First-principles data

| compound | space group | method | cell volume per atom [Å³ per atom] |
|---|---|---|---|
| tetragonal MnCoNi | I4mm | MEAM (force field) | 11.4 |